compound & system & functional & remark & result \\
\hline
Hf0.5Zr0.5O2 in the polar orthorhombic phase (space group Pca2_1, No. 29) with uncompensated V_O on 4.69% of O sites & stress-free, one quasi-random Hf16Zr16O61 cell, single domain, axis 1 the long one and 3 along the polarization as counted from fluorite & HSE06 hybrid DFT & not checked against measurements & piezoelectric constant d33 -3.5 pm/V; piezoelectric constant d31 -2.7 pm/V; piezoelectric constant d32 -1.7 pm/V; piezoelectric constant d15 -2.8 pm/V; piezoelectric constant d24 6.3 pm/V; piezoelectric constant d33,f of a clamped film (along c) -4.86 pm/V \\
wz-GaN with a cation-site Dy concentration of 33.3% & stress-free, one quasi-random Ga32Dy16N48 cell, single domain & DFT-LDA & the same calculation in r2SCAN+rVV10 missed its lab check & piezoelectric constant d33 16.0 pm/V; piezoelectric constant d31 -7.1 pm/V; piezoelectric constant d15 -5.8 pm/V; piezoelectric constant d33,f of a clamped film (along c) 8.13 pm/V \\
ZrO2:Ce (Pca2₁, Ce on 25% of cation sites) & stress-free, one quasi-random Zr24Ce8O64 cell, single domain, axis 1 the long one and 3 along the polarization as counted from fluorite & r²SCAN+rVV10 & not checked against measurements; the polar phase is strongly distorted; functionals disagree widely & piezoelectric constant d33 -2.6 pm/V; piezoelectric constant d33,f of a clamped film (along c) -2.52 pm/V \\
wz-AlN with a cation-site Yb concentration of 16.7% & stress-free, one quasi-random Al40Yb8N48 cell, single domain & HSE06 hybrid DFT & the same calculation in r2SCAN+rVV10 missed its lab check & piezoelectric constant d33 10.1 pm/V; piezoelectric constant d31 -4.1 pm/V; piezoelectric constant d15 -3.3 pm/V; piezoelectric constant d33,f of a clamped film (along c) 6.57 pm/V \\
wurtzite AlN with Y on 25% of the cation sites, with the dopants confined to every second basal plane & stress-free, Al36Y12N48 cell, single domain & HSE06 hybrid DFT & the same calculation in r2SCAN+rVV10 missed its lab check & piezoelectric constant d33 8.7 pm/V; piezoelectric constant d31 -3.8 pm/V; piezoelectric constant d15 -7.0 pm/V; piezoelectric constant d33,f of a clamped film (along c) 5.41 pm/V \\
wz-Ga0.75Sc0.25N with a cation-site Lu concentration of 8.33% & stress-free, one quasi-random Ga32Sc12Lu4N48 cell, single domain & DFT (PBEsol) & the same calculation in r2SCAN+rVV10 missed its lab check & piezoelectric constant d33 15.2 pm/V; piezoelectric constant d31 -5.8 pm/V; piezoelectric constant d15 -3.6 pm/V; piezoelectric constant d33,f of a clamped film (along c) 8.81 pm/V \\
Sr and Ti co-doped wurtzite AlN (12.5% and 12.5% of cation sites, respectively) & stress-free, one quasi-random Al36Sr6Ti6N48 cell, single domain & HSE06 hybrid DFT & the same calculation in r2SCAN+rVV10 missed its lab check & piezoelectric constant d33 6.5 pm/V; piezoelectric constant d31 -2.7 pm/V; piezoelectric constant d15 -3.5 pm/V; piezoelectric constant d33,f of a clamped film (along c) 4.50 pm/V \\
Pca2₁ ZrO2 with Sr on 3.12% and Mo on 3.12% of the cation sites & stress-free, one quasi-random Zr30SrMoO64 cell, single domain, axis 1 the long one and 3 along the polarization as counted from fluorite & r²SCAN+rVV10 & not checked against measurements & piezoelectric constant d33 -3.2 pm/V; piezoelectric constant d31 -6.1 pm/V; piezoelectric constant d32 -3.0 pm/V; piezoelectric constant d15 -4.0 pm/V; piezoelectric constant d24 9.9 pm/V; piezoelectric constant d33,f of a clamped film (along c) -5.74 pm/V \\
wurtzite Zn0.67Mg0.33O:Y with 4.17% cation-site substitution and 2.08% of cation sites vacant for charge compensation & stress-free, one quasi-random Zn29Mg16Y2O48 cell, single domain & r2SCAN meta-GGA & the same calculation in r2SCAN+rVV10 missed its lab check & piezoelectric constant d33 19.2 pm/V; piezoelectric constant d31 -7.9 pm/V; piezoelectric constant d15 -8.9 pm/V; piezoelectric constant d33,f of a clamped film (along c) 9.79 pm/V \\
wurtzite Zn0.67Mg0.33O:Ti with 2.08% cation-site substitution and 2.08% of cation sites vacant for charge compensation & stress-free, one quasi-random Zn30Mg16TiO48 cell, single domain & DFT (PBEsol) & the same calculation in r2SCAN+rVV10 missed its lab check & piezoelectric constant d33 17.2 pm/V; piezoelectric constant d31 -7.4 pm/V; piezoelectric constant d15 -10.8 pm/V; piezoelectric constant d33,f of a clamped film (along c) 8.64 pm/V \\
wurtzite Al0.67Sc0.33N with Si on 8.33% of the cation sites and C on 8.33% of the anion sites & stress-free, one quasi-random Al28Sc16Si4C4N44 cell, single domain & HSE06 hybrid DFT & the same calculation in r2SCAN+rVV10 missed its lab check & piezoelectric constant d33 23.7 pm/V; piezoelectric constant d31 -8.2 pm/V; piezoelectric constant d15 -1.9 pm/V; piezoelectric constant d33,f of a clamped film (along c) 13.36 pm/V \\
wurtzite GaN with Ca on 16.7% of the cation sites and Si on 16.7% of the cation sites & stress-free, one quasi-random Ga32Ca8Si8N48 cell, single domain & DFT-LDA & the same calculation in r2SCAN+rVV10 missed its lab check; functionals disagree widely & piezoelectric constant d33 4.8 pm/V; piezoelectric constant d33,f of a clamped film (along c) 3.06 pm/V \\
wurtzite GaN with Zn on 12.5% of the cation sites and Ti on 12.5% of the cation sites & stress-free, one quasi-random Ga36Zn6Ti6N48 cell, single domain & DFT (PBEsol) & the same calculation in r2SCAN+rVV10 missed its lab check & piezoelectric constant d33 4.5 pm/V; piezoelectric constant d31 -2.1 pm/V; piezoelectric constant d15 -3.0 pm/V; piezoelectric constant d33,f of a clamped film (along c) 3.08 pm/V \\
Sr and Ge co-doped wurtzite AlN (8.33% and 8.33% of cation sites, respectively) & stress-free, one quasi-random Al40Sr4Ge4N48 cell, single domain & r²SCAN+rVV10 & this method missed its lab check & piezoelectric constant d33 5.4 pm/V; piezoelectric constant d31 -2.2 pm/V; piezoelectric constant d15 -4.2 pm/V; piezoelectric constant d33,f of a clamped film (along c) 3.98 pm/V \\
Hf0.25Zr0.75O2 in the polar orthorhombic phase (space group Pca2_1, No. 29) with uncompensated V_O on 3.12% of O sites & stress-free, one quasi-random Zr24Hf8O62 cell, single domain, axis 1 the long one and 3 along the polarization as counted from fluorite & HSE06 hybrid DFT & not checked against measurements & piezoelectric constant d33 -2.9 pm/V; piezoelectric constant d31 -3.3 pm/V; piezoelectric constant d32 -2.1 pm/V; piezoelectric constant d15 -3.4 pm/V; piezoelectric constant d24 6.7 pm/V; piezoelectric constant d33,f of a clamped film (along c) -4.50 pm/V \\
wz-ZnO with a cation-site Mg concentration of 25% & stress-free, one quasi-random Zn36Mg12O48 cell, single domain & r²SCAN+rVV10 & this method missed its lab check & piezoelectric constant d33 14.3 pm/V; piezoelectric constant d31 -6.8 pm/V; piezoelectric constant d15 -12.2 pm/V; piezoelectric constant d33,f of a clamped film (along c) 6.90 pm/V \\